DFT results

MACE-MPA-0+D3(BJ) (machine-learned potential) gives AlTlAgCuS4 (I-4, #82) a shear modulus (Hill average) of 16.88 GPa, a Young's modulus (Hill average) of 46.69 GPa, an elastic constant C11 of 86.50 GPa, an elastic constant C12 of 61.98 GPa, an elastic constant C13 of 60.33 GPa and an elastic constant C33 of 69.45 GPa.